{"compound": "La2Ir3ZnSb4", "space_group": "P-4m2", "system": "121Sb Mössbauer effect", "method": "r2SCAN", "site-averaged isomer shift δIS (rel. to InSb) [mm/s]": 1.97}
{"compound": "ScTiSnC", "space_group": "P-3m1", "method": "r2SCAN", "product of resistivity and electron mean free path along the least favourable axis [×10⁻¹⁶ Ω m²]": 43.7}
{"compound": "Pd9Au2In", "space_group": "P4/mmm", "method": "r2SCAN", "reflectivity for light of wavelength 450 nm [%]": 57, "reflectivity for light of wavelength 550 nm [%]": 63, "reflectivity for light of wavelength 633 nm [%]": 67, "reflectivity for light of wavelength 650 nm [%]": 67}
{"compound": "C16H28N2O10PtS4", "space_group": "P-1", "method": "r2SCAN+rVV10", "electric field gradient (EFG) Vzz at nitrogen nuclei [×10²¹ V/m²]": -2.42, "quadrupole asymmetry parameter for nitrogen": 0.98, "abs(CQ) for N [MHz]": 1.20, "highest-frequency N NQR line [MHz]": 1.19}
{"compound": "Sr2Au3InGa4", "space_group": "P-4m2", "method": "r2SCAN", "electric field gradient (EFG) Vzz at strontium nuclei [×10²¹ V/m²]": 2.80, "quadrupole asymmetry parameter for strontium": 0.24, "abs(CQ) for Sr [MHz]": 20.7, "highest-frequency Sr NQR line [MHz]": 3.43, "electric field gradient (EFG) Vzz at indium nuclei [×10²¹ V/m²]": -8.88, "quadrupole asymmetry parameter for indium": 0.00}
{"compound": "Ca2YZn2", "space_group": "P4/mbm", "method": "r2SCAN", "DOS at the Fermi level [per eV per atom]": 0.77}
{"compound": "alpha-lithium nitridovanadate", "method": "r2SCAN", "Pugh ratio (K/G)": 1.21, "longitudinal sound velocity [km s⁻¹]": 8.58, "speed of sound (transverse waves) [km s⁻¹]": 5.38, "Debye-averaged speed of sound [km s⁻¹]": 5.92, "Debye temperature θD [K]": 845, "κph,min [W/(m K)]": 2.5}
{"compound": "BaPtBi3", "space_group": "Pmn2_1", "method": "r2SCAN+rVV10", "unscreened plasma frequency [eV]": 3.45, "root-mean-square Fermi velocity [×10⁵ m/s]": 5.47, "product of electrical resistivity ρ and carrier mean free path λ [×10⁻¹⁶ Ω m²]": 25.2, "minimum plasma frequency [eV]": 3.20, "maximum plasma frequency [eV]": 3.85, "ρλ product along the best axis [×10⁻¹⁶ Ω m²]": 22.7}
{"compound": "Mo2CoIr", "space_group": "Pmm2", "method": "r2SCAN", "per-atom electron population of the occupied Mo(4d) states": 5.3, "Mo 4d-band center vs. EF (occupied states) [eV]": -2.70, "per-atom electron population of the occupied Co(3d) states": 7.7, "Co 3d-band center vs. EF (occupied states) [eV]": -2.28, "per-atom electron population of the occupied Ir(5d) states": 7.8, "Ir 5d-band center vs. EF (occupied states) [eV]": -3.63}
{"compound": "Lu2CoB6", "space_group": "Pbam", "method": "r2SCAN", "nearest-neighbour spacing d(B–B) [Å]": 1.69, "closest Co–B contact distance [Å]": 2.26, "closest Lu–B contact distance [Å]": 2.51}
{"compound": "Sc2NiSi2", "space_group": "C2/m", "method": "r2SCAN", "closest Ni–Si contact distance [Å]": 2.29, "closest Sc–Si contact distance [Å]": 2.73}
{"compound": "TaNi2Sb2", "space_group": "Pnma", "method": "r2SCAN+rVV10", "average QTAIM charge of Ta [e]": 1.36, "average QTAIM charge of Ni [e]": -0.70, "average QTAIM charge of Sb [e]": 0.02}
{"compound": "TaPdAu2", "space_group": "P21/m", "method": "r2SCAN", "magnetic moment [μB/atom]": 0.0}
{"compound": "HfSe2S", "space_group": "P2_1/m", "method": "r2SCAN + spin-orbit coupling", "r2SCAN+SOC band gap [eV]": 0.57}
{"compound": "NaV5Se8", "space_group": "Cm", "method": "HSE06", "theoretical band gap [eV]": 0.9}
{"compound": "Pt8Cu2Al", "space_group": "C2/m", "method": "r2SCAN", "product of resistivity and electron mean free path along the least favourable axis [×10⁻¹⁶ Ω m²]": 19.4}